Crystal  Space group  System  Theory  Result
Cs2SnS3  C2/c, no. 15  -  r²SCAN  calculated density 3.87 g cm⁻³; atomization energy per atom 3.35 eV per atom
ScHfN2  I41/amd  (100) surface  r²SCAN  work function Φ 1.82 eV
La3Nb8O24  C2/m, no. 12  -  r²SCAN  calculated density 5.22 g cm⁻³; decomposition energy ΔEd (compound minus competing phases) 12 meV atom⁻¹; atomization energy per atom 6.90 eV per atom; DOS at the Fermi level 0.08 per eV per atom
CaYFeNbO6  P21  -  r²SCAN  volume 11.9 Å^3/atom